Computed values

At the r2SCAN+rVV10 level, CsAuSiTe3 in No. 198 shows a volume per atom of 36 Å3/atom.
According to r2SCAN+DMFT at 600 K with a fixed double counting, paramagnetic, with an assumed rate for phonons, Na4Ca4Mn8Sn3Sb5 in No. 99 (double counting: fixed, bands: r2scan, kelvin: 600) has an electrical resistivity at 600 K from dynamical mean-field theory of 1371 uOhm cm and a paramagnetic DMFT Seebeck coefficient at 600 K of -30 μV/K.
At the r2SCAN level, InS in C2/c shows a crystal density of 4.35 g/cm³ and a cohesion energy of 3.26 eV per atom. In the lab, InS (Pnnm) shows a density of 5.18 g/cm³.
According to r2SCAN+U, La2Gd2Cu2TiO10 in No. 14 has a maximum atomic magnetic moment μ_max of 6.84 μB, a J_s of 0.00 T and an energy of the lowest non-ferromagnetic order relative to the ferromagnetic state of -78 meV per magnetic atom.
According to phonons alone in PBEsol, at 300 K, Nb3Tc4Ga2 in I4/mmm has a 300 K mean free path of conduction electrons of 13.1 nm.
At the r2SCAN+rVV10 level, NbSe2I2 in No. 12 shows a crystal density of 5.50 g/cm³, a formation energy ΔE_cp relative to the most competing phases of -26 meV atom⁻¹ and a cohesion energy of 3.67 eV per atom.
According to HSE06, Y3AgCuAuTe6 in Cm has a computed minimum direct band gap of 1.01 eV, a crystal density of 6.35 g/cm³ and a formation energy ΔE_cp relative to the most competing phases of 43 meV atom⁻¹.
According to linear response in r2SCAN, Zr5SnTe2 in No. 140 has an electron-phonon coupling parameter λ_el-ph of 1.10.
At the r2SCAN level, Hf4InGaC2 in Pmma shows a computed band gap of 0.0 eV.
According to r2SCAN, a Li3CdGeP3(11-2) slab in No. 9 has a surface formation energy of 0.7 J m-2.
According to r2SCAN, LiCuFeSnS4 in No. 82 has a K_0 of 58 GPa.
According to r2SCAN, CrCoGa2 in No. 14 has a crystal density of 7.49 g/cm³, a formation energy ΔE_cp relative to the most competing phases of 89 meV atom⁻¹, a cohesion energy of 3.54 eV per atom and an electronic DOS g(E_F) of 0.51 per eV per atom.
According to r2SCAN, ReP in P-6m2 has a magnetic moment of 0.0 Bohr magnetons per atom.
At the r2SCAN level, TaBeB in No. 109 shows a crystal density of 11.27 g/cm³, a formation energy ΔE_cp relative to the most competing phases of -85 meV atom⁻¹, a cohesion energy of 6.71 eV per atom and an electronic DOS g(E_F) of 0.04 per eV per atom.
At the r2SCAN+rVV10 level, the (10-11) surface of LiSrP in P63/mmc (remark: may be polar) shows a surface formation energy of 1.1 J m-2.
At the r2SCAN level, Ca2YN2 in P-3m1 (spin-orbit: if heavy) shows an electrical resistivity of a square nanowire 8 nm wide at 300 K (r2SCAN, with any SOC correction) of 27.7 uOhm cm.